Computed values

Within GW (G0W0 from PBE), rock-salt CaS [No. 225] is found to have a calculated minimum direct band gap of 5.184 eV. In the lab, it shows a smallest direct gap of 5.34 eV (NaCl structure, 2 K, at X).
GaIn<sub>2</sub>AlO<sub>6</sub> [No. 146] was studied in DFT (PBEsol), where its calculated minimum direct band gap equals 2.289 eV.
Within GW (G0W0 from PBE), AuInCl4 [C2/m] is found to have a calculated minimum direct band gap of 2.484 eV.
Al2O3 [R-3] was studied in GW (G0W0 from PBE), where its calculated minimum direct band gap equals 8.342 eV. In experiments on Al2O3 (α, R-3c), the band gap is 8.8 eV (300 K).
Within HSEsol, Na3CuI4 [P-43m] is found to have a calculated minimum direct band gap of 3.544 eV.
Within GW (G0W0 from PBE), GeSi5 [Imm2] (+1% uniaxial strain along [001]) is found to have a calculated minimum direct band gap of 1.590 eV.
AlBNAs [No. 187] (under an applied pressure of 0.5 GPa) was studied in PBE+D4 (remark: doubtful: the k-points may have missed a band edge, or a crossing of bands), where its calculated minimum direct band gap equals 0.366 eV.
Within GW (G0W0 from PBE), rock-salt LiCl [Fm-3m] (+2% biaxial strain in the (001) plane) is found to have a calculated minimum direct band gap of 8.949 eV. Measurements on unstrained LiCl (NaCl structure, Fm-3m) find a band gap of 9.4 eV.
Within HSE03, Sr2CaHf3O9 [P4/mmm] is found to have a calculated minimum direct band gap of 5.408 eV.
Within DFT (PBEsol), LaLuO<sub>3</sub> [No. 164] is found to have a calculated minimum direct band gap of 3.943 eV. In experiments on LaLuO3 (perovskite, Pnma), the optical gap is 5.6 eV.
W<sub>4</sub>S<sub>3</sub>Se<sub>4</sub>Te [No. 156] (under an applied pressure of 1 GPa) was studied in r2SCAN meta-GGA, where its calculated minimum direct band gap equals 0.846 eV.
NaBiTe<sub>2</sub> [No. 166] was studied in HSE06@PBE, where its calculated minimum direct band gap equals 1.799 eV.
Within vdW-DF-C09, Cs<sub>2</sub>FBr [No. 127] is found to have a calculated minimum direct band gap of 4.365 eV.
Sn<sub>3</sub>S<sub>2</sub>Se<sub>4</sub> [No. 164] (33% unlike-species pairs, P-3m1 ordering) was studied in DFT-LDA, where its calculated minimum direct band gap equals 0.811 eV.
ordered Sn<sub>0.375</sub>Si<sub>0.625</sub> [No. 35] (+2% uniaxial strain parallel to [100]) was studied in SCAN (remark: doubtful: the gap is so narrow that the bands may be crossed or inverted), where its calculated minimum direct band gap equals 0.088 eV.
Within HSE06 hybrid DFT, Sc3AlGaN5 [Imm2] (+2.25% biaxial strain in the (010) plane) is found to have a calculated minimum direct band gap of 2.212 eV.
Li<sub>2</sub>HfMoO<sub>6</sub> [No. 146] was studied in DFT (PBE), where its calculated minimum direct band gap equals 3.150 eV.
Sc<sub>2</sub>Ge<sub>2</sub>Te<sub>5</sub> [No. 164] was studied in r2SCAN meta-GGA, where its calculated minimum direct band gap equals 0.745 eV.
Within r2SCAN meta-GGA, delafossite LuAgO2 [R-3m] is found to have a calculated minimum direct band gap of 3.395 eV.
cubic SrTiO<sub>3</sub> was studied in HSE06 hybrid DFT, where its calculated minimum direct band gap equals 3.641 eV. In experiments on SrTiO3 (Pm-3m), the smallest direct gap is 3.75 eV (cubic perovskite, Γ-Γ).
GaInO<sub>3</sub> [No. 161] was studied in r2SCAN meta-GGA, where its calculated minimum direct band gap equals 2.094 eV. In experiments on GaInO3 (β-Ga2O3 type, C2/m), the band gap is 3.3 eV (approximate).
Ga4Te2SeS [P3m1] was studied in r2SCAN+D3(BJ), where its calculated minimum direct band gap equals 0.479 eV.
CdZnAl<sub>4</sub>O<sub>8</sub> [No. 216] was studied in HSE06@PBE, where its calculated minimum direct band gap equals 4.747 eV.
Within HSE06@PBE, ordered MoS<sub>0.25</sub>Se<sub>1.75</sub> [No. 156] ((0001) in-plane biaxial strain of -0.5%) is found to have a calculated minimum direct band gap of 1.652 eV.